Relaxed structures from a DFT study of the etch step (*O)3SiF + HF(g) + NH3(g) → (*O)2SiF2 + *OH + NH3(g) (HF breaking the Si-O back bond, with NH3 as the proton's relay) on α-quartz SiO2(10-10) with 7.6 vicinal silanols per nm²

They can include metastable forms, forms that only their symmetry keeps from distorting, and reference structures, such as a clean host or a free molecule. Many lattices were held, and may come from another functional. Learned potentials proposed many of the starting structures, and made any amorphous part.

A slab (2 F, 23 H, 1 N, 69 O and 30 Si atoms), relaxed in r2SCAN+rVV10 with the first 50 atoms held:
125
Lattice="11.1211 0 0 0.9374 11.7659 0 0 0 25" pbc="T T F"
O 2.27 1.44 6
O 9.13 3.794 6
O 4.869 6.147 6
O 11.729 8.5 6
O 7.468 10.853 6
H 9.507 0.821 6.15
H 1.326 1.627 6.058
H 5.245 3.174 6.15
H 8.186 3.98 6.058
H 0.985 5.527 6.15
H 3.925 6.333 6.058
H 7.845 7.88 6.15
H 10.785 8.686 6.058
H 3.584 10.234 6.15
H 6.524 11.04 6.058
O 10.154 1.363 6.607
O 5.893 3.716 6.607
O 1.633 6.069 6.607
O 8.493 8.422 6.607
O 4.232 10.776 6.607
Si 2.844 0.477 7.166
Si 9.704 2.83 7.166
Si 5.443 5.183 7.166
Si 1.182 7.536 7.166
Si 8.042 9.889 7.166
O 4.239 1.069 7.729
O 11.099 3.422 7.729
O 6.838 5.776 7.729
O 2.577 8.129 7.729
O 9.437 10.482 7.729
O 1.736 0.404 8.335
O 8.596 2.757 8.335
O 4.335 5.111 8.335
O 11.195 7.464 8.335
O 6.935 9.817 8.335
O 6.589 1.14 8.897
O 2.328 3.493 8.897
O 9.188 5.846 8.897
O 4.928 8.199 8.897
O 11.788 10.553 8.897
Si 5.005 1.33 9.123
Si 0.744 3.684 9.123
Si 7.604 6.037 9.123
Si 3.343 8.39 9.123
Si 10.203 10.743 9.123
Si 8.002 1.723 9.425
Si 3.741 4.076 9.425
Si 10.601 6.429 9.425
Si 6.34 8.782 9.425
Si 2.079 11.135 9.425
O 9.006 0.482 9.649
O 4.747 2.836 9.653
O 0.485 5.19 9.653
O 7.342 7.543 9.656
O 3.084 9.895 9.656
O 4.431 0.276 10.211
O 0.216 2.635 10.232
O 7.075 4.994 10.231
O 2.785 7.345 10.218
O 9.622 9.688 10.202
O 0.944 0.149 10.824
O 7.825 2.512 10.819
O 3.551 4.865 10.815
O 10.382 7.211 10.817
O 6.117 9.559 10.823
Si 0.714 1.645 11.41
Si 7.525 3.988 11.408
Si 3.182 6.324 11.398
Si 10.036 8.682 11.389
Si 5.852 11.052 11.387
O 2.114 2.187 12.018
O 7.216 11.632 12.01
O 8.865 4.543 12.135
O 11.363 9.258 12.108
O 4.489 6.898 12.171
O 6.284 3.898 12.431
O 1.909 6.196 12.379
O 8.794 8.558 12.416
O 10.682 1.601 12.533
O 4.668 10.948 12.498
O 9.621 11.717 13.03
O 2.628 9.329 13.196
O 4.4 2.279 13.339
Si 7.122 0.192 13.352
O 6.864 6.978 13.368
Si 2.803 2.517 13.454
O 11.173 4.658 13.475
Si 9.58 4.886 13.549
Si 5.28 7.199 13.537
Si 1.05 9.597 13.453
Si 10.05 0.607 13.645
Si 4.056 9.953 13.595
Si 5.845 2.926 13.655
Si 1.533 5.279 13.667
Si 8.316 7.648 13.67
O 6.911 1.728 13.799
O 2.597 4.083 13.798
O 9.357 6.446 13.913
O 11.996 11.127 13.898
O 5.062 8.755 13.962
O 7.568 10.975 14.544
O 2.12 1.676 14.641
O 8.993 3.945 14.743
O 11.719 8.596 14.672
O 4.764 6.251 14.764
H 2.438 0.804 14.898
H 8.091 9.507 14.857
F 3.875 10.785 14.939
O 9.793 1.334 15.045
H 9.534 2.275 15.035
O 5.986 3.778 15.028
H 8.044 3.983 14.957
H 5.532 4.644 15.047
O 1.78 6.176 15.001
H 3.805 6.223 14.952
H 1.348 7.056 14.997
O 8.35 8.554 15.011
H 10.813 8.664 15.005
H 7.076 11.333 15.345
H 6.84 8.666 16.545
H 5.205 8.759 16.502
F 6.276 11.518 16.608
H 6.13 10.477 16.817
N 6.029 9.112 16.978
H 5.983 8.828 17.95

A slab (2 F, 23 H, 1 N, 69 O and 30 Si atoms), relaxed in r2SCAN+rVV10 with the first 50 atoms held:
125
Lattice="11.1211 0 0 0.9374 11.7659 0 0 0 25" pbc="T T F"
O 2.27 1.44 6
O 9.13 3.794 6
O 4.869 6.147 6
O 11.729 8.5 6
O 7.468 10.853 6
H 9.507 0.821 6.15
H 1.326 1.627 6.058
H 5.245 3.174 6.15
H 8.186 3.98 6.058
H 0.985 5.527 6.15
H 3.925 6.333 6.058
H 7.845 7.88 6.15
H 10.785 8.686 6.058
H 3.584 10.234 6.15
H 6.524 11.04 6.058
O 10.154 1.363 6.607
O 5.893 3.716 6.607
O 1.633 6.069 6.607
O 8.493 8.422 6.607
O 4.232 10.776 6.607
Si 2.844 0.477 7.166
Si 9.704 2.83 7.166
Si 5.443 5.183 7.166
Si 1.182 7.536 7.166
Si 8.042 9.889 7.166
O 4.239 1.069 7.729
O 11.099 3.422 7.729
O 6.838 5.776 7.729
O 2.577 8.129 7.729
O 9.437 10.482 7.729
O 1.736 0.404 8.335
O 8.596 2.757 8.335
O 4.335 5.111 8.335
O 11.195 7.464 8.335
O 6.935 9.817 8.335
O 6.589 1.14 8.897
O 2.328 3.493 8.897
O 9.188 5.846 8.897
O 4.928 8.199 8.897
O 11.788 10.553 8.897
Si 5.005 1.33 9.123
Si 0.744 3.684 9.123
Si 7.604 6.037 9.123
Si 3.343 8.39 9.123
Si 10.203 10.743 9.123
Si 8.002 1.723 9.425
Si 3.741 4.076 9.425
Si 10.601 6.429 9.425
Si 6.34 8.782 9.425
Si 2.079 11.135 9.425
O 9.006 0.483 9.646
O 4.753 2.84 9.647
O 3.085 9.896 9.646
O 0.484 5.19 9.65
O 7.342 7.542 9.66
O 4.429 0.283 10.219
O 0.23 2.637 10.235
O 7.085 4.993 10.232
O 2.785 7.339 10.211
O 9.635 9.686 10.21
O 0.939 0.151 10.822
O 7.829 2.513 10.821
O 3.537 4.857 10.814
O 10.371 7.197 10.82
O 6.1 9.564 10.823
Si 0.767 1.654 11.398
Si 7.545 3.993 11.406
Si 3.18 6.321 11.39
Si 10.104 8.687 11.384
Si 5.835 11.057 11.405
O 2.192 2.164 11.974
O 11.479 9.228 12.018
O 7.24 11.618 11.978
O 8.895 4.537 12.129
O 4.507 6.847 12.156
O 6.311 3.925 12.441
O 1.915 6.199 12.382
O 8.903 8.582 12.474
O 10.787 1.666 12.571
O 4.713 11 12.564
O 8.777 0.014 12.841
O 2.801 9.392 13.009
Si 7.238 0.211 13.236
O 4.444 2.272 13.331
O 6.865 7.03 13.324
Si 1.244 9.592 13.319
Si 2.844 2.497 13.425
O 11.197 4.673 13.496
Si 5.269 7.19 13.518
Si 10.116 0.591 13.575
Si 5.889 2.912 13.634
Si 9.601 4.861 13.552
O 6.972 1.725 13.727
Si 1.569 5.268 13.666
Si 8.334 7.637 13.651
O 2.628 4.064 13.769
Si 4.146 10.071 13.783
O 0.9 11.093 13.794
O 9.324 6.409 13.948
O 4.973 8.679 14.044
O 7.865 10.99 14.503
O 2.155 1.689 14.632
O 0.822 8.577 14.558
O 9.029 3.89 14.731
H 6.891 10.989 14.707
H 2.197 0.734 14.761
O 4.835 6.2 14.768
H 8.253 9.533 14.796
H 8.079 3.917 14.942
H 3.872 6.136 14.938
F 5.424 10.824 14.926
O 9.792 1.239 15.007
H 9.553 2.185 15.016
O 6.038 3.729 15.034
H 5.594 4.601 15.041
O 1.858 6.152 15.003
H 1.491 7.065 14.953
O 8.294 8.545 15.015
H 11.113 8.77 15.008
F 3.208 10.672 14.98
H 7.001 8.57 16.058
H 5.708 9.639 16.07
H 5.442 8.019 16.404
N 6.091 8.792 16.555
H 6.237 8.958 17.546

A slab (2 F, 23 H, 1 N, 69 O and 30 Si atoms), relaxed in r2SCAN+rVV10 with the first 50 atoms held:
125
Lattice="11.1211 0 0 0.9374 11.7659 0 0 0 25" pbc="T T F"
O 2.27 1.44 6
O 9.13 3.794 6
O 4.869 6.147 6
O 11.729 8.5 6
O 7.468 10.853 6
H 9.507 0.821 6.15
H 1.326 1.627 6.058
H 5.245 3.174 6.15
H 8.186 3.98 6.058
H 0.985 5.527 6.15
H 3.925 6.333 6.058
H 7.845 7.88 6.15
H 10.785 8.686 6.058
H 3.584 10.234 6.15
H 6.524 11.04 6.058
O 10.154 1.363 6.607
O 5.893 3.716 6.607
O 1.633 6.069 6.607
O 8.493 8.422 6.607
O 4.232 10.776 6.607
Si 2.844 0.477 7.166
Si 9.704 2.83 7.166
Si 5.443 5.183 7.166
Si 1.182 7.536 7.166
Si 8.042 9.889 7.166
O 4.239 1.069 7.729
O 11.099 3.422 7.729
O 6.838 5.776 7.729
O 2.577 8.129 7.729
O 9.437 10.482 7.729
O 1.736 0.404 8.335
O 8.596 2.757 8.335
O 4.335 5.111 8.335
O 11.195 7.464 8.335
O 6.935 9.817 8.335
O 6.589 1.14 8.897
O 2.328 3.493 8.897
O 9.188 5.846 8.897
O 4.928 8.199 8.897
O 11.788 10.553 8.897
Si 5.005 1.33 9.123
Si 0.744 3.684 9.123
Si 7.604 6.037 9.123
Si 3.343 8.39 9.123
Si 10.203 10.743 9.123
Si 8.002 1.723 9.425
Si 3.741 4.076 9.425
Si 10.601 6.429 9.425
Si 6.34 8.782 9.425
Si 2.079 11.135 9.425
O 0.488 5.192 9.648
O 3.079 9.893 9.646
O 9.007 0.483 9.653
O 4.748 2.838 9.654
O 7.343 7.539 9.658
O 4.434 0.282 10.223
O 0.224 2.647 10.243
O 7.031 4.979 10.199
O 2.792 7.34 10.22
O 9.625 9.68 10.188
O 0.971 0.177 10.818
O 7.798 2.5 10.82
O 3.558 4.866 10.823
O 10.4 7.206 10.819
O 6.123 9.554 10.817
Si 0.702 1.655 11.427
Si 7.522 3.991 11.367
Si 3.259 6.349 11.392
Si 10.103 8.698 11.368
Si 5.75 11.016 11.418
O 8.891 4.577 11.995
O 11.467 9.271 12.007
O 2.055 2.247 12.114
O 4.618 6.908 12.089
O 7.108 11.576 12.106
O 8.898 8.601 12.436
O 4.522 10.836 12.433
O 10.626 1.582 12.503
O 6.361 3.928 12.482
O 2.06 6.238 12.473
O 9.596 11.656 13.046
O 2.714 9.334 13.142
O 11.21 4.571 13.211
O 4.419 2.397 13.328
Si 7.101 0.121 13.378
Si 9.632 4.857 13.396
O 6.966 7.062 13.375
Si 1.153 9.597 13.367
Si 2.823 2.551 13.509
Si 5.371 7.259 13.467
Si 10.039 0.56 13.617
Si 1.481 5.266 13.628
Si 5.906 2.919 13.664
Si 8.45 7.659 13.668
O 6.899 1.67 13.804
O 9.457 6.406 13.818
Si 4.091 10.033 13.839
O 0.899 11.116 13.834
O 2.586 4.123 13.938
O 5.085 8.731 14.038
H 4.119 5.57 14.319
O 9.074 3.897 14.591
O 4.819 6.175 14.613
O 11.68 8.61 14.568
O 7.648 10.922 14.641
O 2.275 1.62 14.705
F 5.019 11.194 14.695
H 0.891 7.05 14.789
H 8.145 3.959 14.871
H 10.765 8.775 14.857
H 6.695 10.953 14.854
H 2.831 0.876 14.973
O 9.805 1.293 15.025
H 9.572 2.238 14.984
O 1.32 6.166 14.98
O 8.618 8.492 15.046
H 8.266 9.415 15.004
O 6.091 3.733 15.068
H 5.778 4.655 15.057
F 3.233 10.017 15.323
H 2.403 6.994 15.991
H 3.082 8.566 16.049
H 4.037 7.189 16.131
N 3.142 7.594 16.431
H 3.056 7.599 17.441

A slab (2 F, 23 H, 1 N, 69 O and 30 Si atoms), relaxed in r2SCAN+rVV10 with the first 50 atoms held:
125
Lattice="11.1211 0 0 0.9374 11.7659 0 0 0 25" pbc="T T F"
O 2.27 1.44 6
O 9.13 3.794 6
O 4.869 6.147 6
O 11.729 8.5 6
O 7.468 10.853 6
H 9.507 0.821 6.15
H 1.326 1.627 6.058
H 5.245 3.174 6.15
H 8.186 3.98 6.058
H 0.985 5.527 6.15
H 3.925 6.333 6.058
H 7.845 7.88 6.15
H 10.785 8.686 6.058
H 3.584 10.234 6.15
H 6.524 11.04 6.058
O 10.154 1.363 6.607
O 5.893 3.716 6.607
O 1.633 6.069 6.607
O 8.493 8.422 6.607
O 4.232 10.776 6.607
Si 2.844 0.477 7.166
Si 9.704 2.83 7.166
Si 5.443 5.183 7.166
Si 1.182 7.536 7.166
Si 8.042 9.889 7.166
O 4.239 1.069 7.729
O 11.099 3.422 7.729
O 6.838 5.776 7.729
O 2.577 8.129 7.729
O 9.437 10.482 7.729
O 1.736 0.404 8.335
O 8.596 2.757 8.335
O 4.335 5.111 8.335
O 11.195 7.464 8.335
O 6.935 9.817 8.335
O 6.589 1.14 8.897
O 2.328 3.493 8.897
O 9.188 5.846 8.897
O 4.928 8.199 8.897
O 11.788 10.553 8.897
Si 5.005 1.33 9.123
Si 0.744 3.684 9.123
Si 7.604 6.037 9.123
Si 3.343 8.39 9.123
Si 10.203 10.743 9.123
Si 8.002 1.723 9.425
Si 3.741 4.076 9.425
Si 10.601 6.429 9.425
Si 6.34 8.782 9.425
Si 2.079 11.135 9.425
O 9.01 0.486 9.642
O 0.484 5.19 9.647
O 3.09 9.899 9.645
O 4.743 2.834 9.651
O 7.342 7.542 9.66
O 0.235 2.635 10.241
O 7.029 4.981 10.198
O 2.77 7.351 10.212
O 9.625 9.689 10.204
O 4.483 0.296 10.26
O 0.977 0.159 10.819
O 7.776 2.491 10.818
O 3.583 4.896 10.81
O 10.361 7.199 10.814
O 6.11 9.563 10.822
Si 0.787 1.657 11.404
Si 7.458 3.974 11.376
Si 3.164 6.345 11.406
Si 10.005 8.665 11.39
Si 5.855 11.038 11.422
O 2.196 2.21 11.988
O 8.803 4.524 12.073
O 4.42 6.986 12.217
O 11.304 9.203 12.168
O 7.195 11.508 12.183
O 1.865 6.158 12.338
O 6.225 3.881 12.406
O 8.73 8.53 12.379
O 4.652 10.953 12.529
O 10.843 1.614 12.599
O 8.768 0.103 12.79
Si 7.268 0.235 13.339
O 11.11 4.577 13.32
O 4.37 2.311 13.434
O 6.789 7.022 13.377
Si 2.773 2.566 13.47
Si 9.532 4.833 13.477
Si 10.111 0.58 13.597
Si 1.423 5.263 13.61
Si 5.214 7.293 13.579
Si 8.276 7.615 13.639
O 2.336 8.822 13.641
Si 0.843 9.439 13.622
Si 5.831 2.942 13.667
O 6.885 1.729 13.803
O 2.549 4.129 13.824
O 9.292 6.385 13.851
O 11.948 11.036 13.896
Si 4.651 10.368 14.018
O 5.069 8.834 14.095
H 2.589 8.596 14.59
H 1.966 0.799 14.678
O 2.044 1.758 14.653
O 8.975 3.882 14.677
O 8.21 11.065 14.69
O 4.706 6.301 14.779
O 11.211 8.609 14.818
F 3.366 10.802 14.831
H 3.75 6.244 14.932
H 8.265 9.467 14.885
F 5.701 11.18 14.899
O 9.774 1.272 15.005
H 9.531 2.217 14.989
O 6.021 3.819 15.022
H 8.045 3.97 14.952
H 5.552 4.676 15.049
O 1.432 6.151 14.966
H 0.889 6.969 14.956
O 8.401 8.493 14.994
H 10.256 8.676 15.013
H 7.541 11.318 15.334
N 2.869 8.356 16.312
H 2.415 7.5 16.616
H 3.827 8.326 16.646
H 2.406 9.127 16.782

A slab (2 F, 23 H, 1 N, 69 O and 30 Si atoms), relaxed in r2SCAN+rVV10 with the first 50 atoms held:
125
Lattice="11.1211 0 0 0.9374 11.7659 0 0 0 25" pbc="T T F"
O 2.27 1.44 6
O 9.13 3.794 6
O 4.869 6.147 6
O 11.729 8.5 6
O 7.468 10.853 6
H 9.507 0.821 6.15
H 1.326 1.627 6.058
H 5.245 3.174 6.15
H 8.186 3.98 6.058
H 0.985 5.527 6.15
H 3.925 6.333 6.058
H 7.845 7.88 6.15
H 10.785 8.686 6.058
H 3.584 10.234 6.15
H 6.524 11.04 6.058
O 10.154 1.363 6.607
O 5.893 3.716 6.607
O 1.633 6.069 6.607
O 8.493 8.422 6.607
O 4.232 10.776 6.607
Si 2.844 0.477 7.166
Si 9.704 2.83 7.166
Si 5.443 5.183 7.166
Si 1.182 7.536 7.166
Si 8.042 9.889 7.166
O 4.239 1.069 7.729
O 11.099 3.422 7.729
O 6.838 5.776 7.729
O 2.577 8.129 7.729
O 9.437 10.482 7.729
O 1.736 0.404 8.335
O 8.596 2.757 8.335
O 4.335 5.111 8.335
O 11.195 7.464 8.335
O 6.935 9.817 8.335
O 6.589 1.14 8.897
O 2.328 3.493 8.897
O 9.188 5.846 8.897
O 4.928 8.199 8.897
O 11.788 10.553 8.897
Si 5.005 1.33 9.123
Si 0.744 3.684 9.123
Si 7.604 6.037 9.123
Si 3.343 8.39 9.123
Si 10.203 10.743 9.123
Si 8.002 1.723 9.425
Si 3.741 4.076 9.425
Si 10.601 6.429 9.425
Si 6.34 8.782 9.425
Si 2.079 11.135 9.425
O 9.009 0.484 9.65
O 4.747 2.836 9.651
O 0.486 5.19 9.651
O 7.341 7.541 9.654
O 3.082 9.895 9.656
O 4.436 0.28 10.216
O 11.316 2.636 10.223
O 7.069 4.989 10.228
O 2.807 7.343 10.226
O 9.614 9.686 10.188
O 0.929 0.149 10.821
O 7.816 2.508 10.82
O 3.564 4.863 10.82
O 10.393 7.214 10.814
O 6.117 9.563 10.82
Si 0.648 1.634 11.405
Si 7.557 3.993 11.397
Si 3.234 6.334 11.405
Si 10.017 8.682 11.379
Si 5.83 11.047 11.399
O 2.029 2.18 12.053
O 8.927 4.554 12.057
O 11.325 9.274 12.117
O 7.17 11.625 12.074
O 4.561 6.893 12.156
O 1.973 6.222 12.404
O 8.747 8.545 12.363
O 10.59 1.571 12.497
O 6.374 3.921 12.491
O 4.606 10.933 12.466
O 9.551 11.7 13.137
O 4.386 2.308 13.194
O 2.586 9.309 13.214
Si 7.041 0.15 13.45
Si 2.801 2.544 13.421
O 11.214 4.651 13.413
Si 9.626 4.905 13.474
O 6.888 7.013 13.462
Si 1.01 9.593 13.47
Si 5.817 2.922 13.635
Si 5.297 7.226 13.556
Si 4.015 9.95 13.589
Si 10.005 0.597 13.66
Si 1.554 5.298 13.668
Si 8.36 7.674 13.676
O 2.618 4.096 13.824
O 9.406 6.456 13.841
O 6.83 1.701 13.887
O 11.988 11.141 13.888
O 5.035 8.773 13.954
O 7.465 10.928 14.612
H 2.258 0.752 14.71
O 2.237 1.719 14.698
O 9.026 3.955 14.662
O 4.743 6.245 14.742
O 11.647 8.608 14.682
H 8.108 4.078 14.944
F 3.809 10.837 14.894
H 9.564 2.3 15.023
O 5.775 3.765 15.032
H 5.394 4.672 14.971
O 1.734 6.178 15.019
H 3.798 6.296 14.978
H 1.291 7.054 15.022
O 8.568 8.575 14.995
H 10.718 8.66 14.971
H 8.152 9.478 14.962
O 9.853 1.37 15.055
H 6.986 11.293 15.447
H 3.332 2.021 16.371
H 4.787 2.791 16.495
F 6.327 11.722 16.62
H 4.812 0.967 16.754
N 4.212 2.044 16.892
H 4.025 2.242 17.868

A slab (2 F, 23 H, 1 N, 69 O and 30 Si atoms), relaxed in r2SCAN+rVV10 with the first 50 atoms held:
125
Lattice="11.1211 0 0 0.9374 11.7659 0 0 0 25" pbc="T T F"
O 2.27 1.44 6
O 9.13 3.794 6
O 4.869 6.147 6
O 11.729 8.5 6
O 7.468 10.853 6
H 9.507 0.821 6.15
H 1.326 1.627 6.058
H 5.245 3.174 6.15
H 8.186 3.98 6.058
H 0.985 5.527 6.15
H 3.925 6.333 6.058
H 7.845 7.88 6.15
H 10.785 8.686 6.058
H 3.584 10.234 6.15
H 6.524 11.04 6.058
O 10.154 1.363 6.607
O 5.893 3.716 6.607
O 1.633 6.069 6.607
O 8.493 8.422 6.607
O 4.232 10.776 6.607
Si 2.844 0.477 7.166
Si 9.704 2.83 7.166
Si 5.443 5.183 7.166
Si 1.182 7.536 7.166
Si 8.042 9.889 7.166
O 4.239 1.069 7.729
O 11.099 3.422 7.729
O 6.838 5.776 7.729
O 2.577 8.129 7.729
O 9.437 10.482 7.729
O 1.736 0.404 8.335
O 8.596 2.757 8.335
O 4.335 5.111 8.335
O 11.195 7.464 8.335
O 6.935 9.817 8.335
O 6.589 1.14 8.897
O 2.328 3.493 8.897
O 9.188 5.846 8.897
O 4.928 8.199 8.897
O 11.788 10.553 8.897
Si 5.005 1.33 9.123
Si 0.744 3.684 9.123
Si 7.604 6.037 9.123
Si 3.343 8.39 9.123
Si 10.203 10.743 9.123
Si 8.002 1.723 9.425
Si 3.741 4.076 9.425
Si 10.601 6.429 9.425
Si 6.34 8.782 9.425
Si 2.079 11.135 9.425
O 9.008 0.483 9.649
O 4.746 2.835 9.652
O 0.485 5.19 9.652
O 7.343 7.542 9.656
O 3.083 9.895 9.656
O 4.431 0.276 10.212
O 0.213 2.635 10.229
O 7.068 4.989 10.224
O 2.794 7.345 10.221
O 9.622 9.689 10.201
O 0.941 0.149 10.823
O 7.815 2.506 10.819
O 3.557 4.867 10.816
O 10.386 7.214 10.816
O 6.12 9.56 10.822
Si 0.7 1.643 11.409
Si 7.53 3.987 11.399
Si 3.208 6.331 11.402
Si 10.045 8.686 11.387
Si 5.848 11.05 11.387
O 2.097 2.177 12.029
O 7.205 11.629 12.025
O 8.891 4.539 12.085
O 11.377 9.271 12.094
O 4.525 6.906 12.158
O 1.941 6.217 12.391
O 8.812 8.57 12.424
O 10.656 1.596 12.519
O 6.314 3.909 12.451
O 4.652 10.938 12.487
O 9.61 11.7 13.068
O 2.626 9.315 13.221
O 4.401 2.288 13.3
Si 7.105 0.178 13.376
Si 2.807 2.534 13.446
O 11.198 4.633 13.415
O 6.885 6.971 13.387
Si 9.609 4.877 13.496
Si 5.298 7.193 13.546
Si 1.047 9.6 13.452
Si 10.044 0.605 13.646
Si 4.063 9.933 13.587
Si 5.844 2.927 13.655
Si 1.54 5.283 13.659
Si 8.34 7.638 13.663
O 6.894 1.716 13.81
O 2.616 4.097 13.798
O 9.399 6.438 13.851
O 0.897 11.142 13.885
O 5.079 8.753 13.955
O 7.506 11.026 14.599
H 2.236 0.765 14.748
O 2.148 1.72 14.671
O 9.016 3.937 14.691
O 4.765 6.216 14.734
O 11.68 8.616 14.667
H 7.888 10.113 14.686
H 8.08 4.013 14.942
F 3.886 10.798 14.925
O 9.82 1.34 15.05
H 9.557 2.28 15.03
O 5.952 3.756 15.044
O 1.723 6.165 15.008
H 3.823 6.24 14.979
H 1.29 7.043 15.006
O 8.407 8.591 14.965
H 10.767 8.694 14.983
H 5.511 4.63 15.063
H 7.815 8.392 15.807
H 6.497 11.033 16.17
F 6.934 8.314 16.853
H 5.051 10.62 16.866
H 6.455 9.432 16.961
N 6.058 10.569 16.978
H 6.326 11.047 17.831

A slab (2 F, 23 H, 1 N, 69 O and 30 Si atoms), relaxed in r2SCAN+rVV10 with the first 50 atoms held:
125
Lattice="11.1211 0 0 0.9374 11.7659 0 0 0 25" pbc="T T F"
O 2.27 1.44 6
O 9.13 3.794 6
O 4.869 6.147 6
O 11.729 8.5 6
O 7.468 10.853 6
H 9.507 0.821 6.15
H 1.326 1.627 6.058
H 5.245 3.174 6.15
H 8.186 3.98 6.058
H 0.985 5.527 6.15
H 3.925 6.333 6.058
H 7.845 7.88 6.15
H 10.785 8.686 6.058
H 3.584 10.234 6.15
H 6.524 11.04 6.058
O 10.154 1.363 6.607
O 5.893 3.716 6.607
O 1.633 6.069 6.607
O 8.493 8.422 6.607
O 4.232 10.776 6.607
Si 2.844 0.477 7.166
Si 9.704 2.83 7.166
Si 5.443 5.183 7.166
Si 1.182 7.536 7.166
Si 8.042 9.889 7.166
O 4.239 1.069 7.729
O 11.099 3.422 7.729
O 6.838 5.776 7.729
O 2.577 8.129 7.729
O 9.437 10.482 7.729
O 1.736 0.404 8.335
O 8.596 2.757 8.335
O 4.335 5.111 8.335
O 11.195 7.464 8.335
O 6.935 9.817 8.335
O 6.589 1.14 8.897
O 2.328 3.493 8.897
O 9.188 5.846 8.897
O 4.928 8.199 8.897
O 11.788 10.553 8.897
Si 5.005 1.33 9.123
Si 0.744 3.684 9.123
Si 7.604 6.037 9.123
Si 3.343 8.39 9.123
Si 10.203 10.743 9.123
Si 8.002 1.723 9.425
Si 3.741 4.076 9.425
Si 10.601 6.429 9.425
Si 6.34 8.782 9.425
Si 2.079 11.135 9.425
O 9.007 0.483 9.649
O 4.747 2.836 9.651
O 0.485 5.191 9.651
O 7.342 7.542 9.656
O 3.084 9.895 9.656
O 4.433 0.276 10.212
O 0.213 2.635 10.23
O 7.074 4.992 10.228
O 2.786 7.345 10.218
O 9.62 9.687 10.199
O 0.942 0.149 10.823
O 7.825 2.512 10.819
O 3.552 4.866 10.815
O 10.383 7.211 10.816
O 6.119 9.56 10.823
Si 0.709 1.645 11.409
Si 7.527 3.989 11.406
Si 3.183 6.324 11.397
Si 10.034 8.682 11.385
Si 5.851 11.052 11.389
O 2.109 2.187 12.015
O 7.211 11.631 12.021
O 8.872 4.547 12.122
O 11.36 9.262 12.103
O 4.491 6.895 12.172
O 6.291 3.9 12.434
O 1.908 6.2 12.375
O 8.789 8.557 12.408
O 10.676 1.599 12.53
O 4.661 10.947 12.494
O 9.614 11.718 13.042
O 2.624 9.327 13.193
O 4.4 2.282 13.325
Si 7.115 0.192 13.365
Si 2.804 2.519 13.448
O 6.863 6.981 13.377
Si 1.047 9.597 13.45
O 11.175 4.657 13.467
Si 9.583 4.886 13.538
Si 5.278 7.203 13.539
Si 10.048 0.607 13.648
Si 4.05 9.955 13.593
Si 5.842 2.931 13.655
Si 1.534 5.28 13.661
Si 8.319 7.649 13.665
O 6.904 1.729 13.808
O 2.601 4.087 13.788
O 9.361 6.447 13.902
O 11.994 11.127 13.897
O 5.06 8.76 13.96
O 2.121 1.682 14.637
O 7.564 10.971 14.553
O 8.992 3.944 14.729
O 11.712 8.594 14.665
O 4.76 6.26 14.769
H 2.437 0.813 14.904
H 8.101 9.51 14.856
F 3.865 10.789 14.935
H 9.539 2.274 15.041
O 5.97 3.783 15.029
H 8.047 3.993 14.958
H 5.514 4.648 15.047
O 1.78 6.175 14.996
H 3.8 6.229 14.952
H 1.345 7.054 14.997
O 8.366 8.556 15.006
H 10.807 8.665 15.001
O 9.804 1.336 15.05
H 7.056 11.301 15.357
H 5.236 8.643 16.489
H 6.874 8.595 16.5
F 6.252 11.421 16.623
H 6.129 10.369 16.816
N 6.059 9.01 16.956
H 6.04 8.71 17.924
